Computed values

## η-AuSn4 (space group Ccce, no. 68)
HSE12s results
density of electronic states g(E) within roughly 0.4 eV on either side of the Fermi level: 0.379 states/eV per atom

## Ta4Ni7Ir (space group C2/m)
HSE results
density of electronic states g(E) within roughly 0.4 eV on either side of the Fermi level: 0.659 states/eV per atom
energy relative to the composition-weighted average of TaIr2 and TaNi2 in their Cmmm forms: -18.88 meV per atom

## Pt5Sn (space group P-1, no. 2)
optB88-vdW results
density of electronic states g(E) within roughly 0.4 eV on either side of the Fermi level: 0.857 states/eV per atom

## C4MoTi4V3 (space group R3m, no. 160)
r2SCAN+SOC results
density of electronic states g(E) within roughly 0.4 eV on either side of the Fermi level: 0.774 states/eV per atom

## NiPtTaZn (space group F222, no. 22)
HSEsol results
density of electronic states g(E) within roughly 0.4 eV on either side of the Fermi level: 0.495 states/eV per atom

## AlAs2B3N2 (space group Cmm2, no. 35)
GFN1-xTB (tight binding) results
remark: doubtful: it relaxed to a cell whose proportions differ from the given one's by over 8%
density of electronic states g(E) within roughly 0.4 eV on either side of the Fermi level: 0.128 states/eV per atom
highest Γ-point phonon frequency of the simulation cell: 809.5 cm^-1

## Ti6Ga2BC (space group Fm-3m)
SCAN+rVV10 results
density of electronic states g(E) within roughly 0.4 eV on either side of the Fermi level: 0.596 states/eV per atom

## Nb2Ta3W (space group Cmmm, no. 65)
revTPSS results
density of electronic states g(E) within roughly 0.4 eV on either side of the Fermi level: 1.183 states/eV per atom

## Al6Cu2NbTi3 (space group R3m, no. 160)
r2SCAN+D3(BJ)-ATM results
density of electronic states g(E) within roughly 0.4 eV on either side of the Fermi level: 0.707 states/eV per atom
energy relative to the composition-weighted average of Nb2CuAl3 and Ti2CuAl3 in their R-3m forms: 17.84 meV per atom

## ordered Mg0.5Zn1.5YSi2 (space group Fmmm, no. 69)
GGA-PBEsol results
density of electronic states g(E) within roughly 0.4 eV on either side of the Fermi level: 0.321 states/eV per atom
VRH shear modulus G: 41.36 GPa
isotropic Young's modulus in the Voigt–Reuss–Hill (VRH) scheme: 107.5 GPa
highest Γ-point phonon frequency of the simulation cell: 467.2 cm^-1
Poisson's ratio from the Hill-averaged bulk and shear moduli: 0.299
polycrystalline longitudinal sound velocity: 5.472 km s⁻¹

## HfTaNbAl9 (space group Fmm2)
r²SCAN results
density of electronic states g(E) within roughly 0.4 eV on either side of the Fermi level: 0.230 states/eV per atom

## C6Mo3Si2Ti (space group P3m1, no. 156)
r2SCAN-L results
density of electronic states g(E) within roughly 0.4 eV on either side of the Fermi level: 0.445 states/eV per atom